Calculated properties

## La4N3HF2 in Pm, #6
PBEsol results
conduction-band effective mass: 1.07 m_e

## Ga3Al5Sb2As6 in Cm, #8
PBE+D3 results
conduction-band effective mass: 0.08 m_e

## beta-GaS in P63/mmc, sheet, 1 layer
r2SCAN+D3(BJ) results
conduction-band effective mass: 0.51 m_e

## Cs3As2I9 in P-3m1, #164
PBEsol results
conduction-band effective mass: 0.20 m_e

## W2S3Te in Pmc21, #26, two-dimensional crystal, number of layers: 1
r2SCAN+D3(BJ) results
conduction-band effective mass: 0.43 m_e

## Li2ZnSi2O6 in P2, #3
PBE results
conduction-band effective mass: 0.53 m_e

## ZnInAlO4 in Imma, #74
PBEsol results
conduction-band effective mass: 0.26 m_e

## InTe in R3m, #160, two-dimensional crystal, 2 monolayers
r2SCAN+D3(BJ) results
conduction-band effective mass: 0.32 m_e

## Ca6As3BrCl2 in P31m, #157
LDA results
conduction-band effective mass: 0.29 m_e

## ScInN2 in Pmmn, #59
PBEsol results
conduction-band effective mass: 0.81 m_e

## BaPbHfZrO6 in Pmmm, #47
mBJ results
remark: doubtful
conduction-band effective mass: 0.74 m_e

## HfNCl in Pmmn, sheet, 1 layer
PBE+D3(BJ) results
conduction-band effective mass: 0.36 m_e

## Ca4Te3Se in Pm-3m
LDA results
conduction-band effective mass: 0.30 m_e

## Al3GaPBi2Sb in Cm, #8
PBEsol results
remark: doubtful: the gap is so narrow that the bands may be inverted
conduction-band effective mass: 0.03 m_e

## In2PAs in P-4m2, #115
r2SCAN results
conduction-band effective mass: 0.04 m_e

## KNaH2Se2 in Pm, #6
r2SCAN results
conduction-band effective mass: 0.33 m_e

## As2Se3 in C2/m, sheet, 1 layer
PBE+D3 results
conduction-band effective mass: 0.12 m_e

## K2Na2H4Se3S in Cm
PBE results
conduction-band effective mass: 0.34 m_e

## SnSSe in P3m1, #156, two-dimensional crystal, number of layers: 1
LDA results
conduction-band effective mass: 0.32 m_e

## Al2GaAs3 in P1, #1
r2SCAN results
conduction-band effective mass: 0.17 m_e

## rock salt RbF
LAK results
conduction-band effective mass: 0.47 m_e

## CdGeBr2Cl4, sheet
PBEsol results
conduction-band effective mass: 3.77 m_e

## Cd5SeTe4 in Cm, #8
PW91 results
conduction-band effective mass: 0.06 m_e

## Ge4SnSiN8 in R3m, #160
PBEsol results
conduction-band effective mass: 0.42 m_e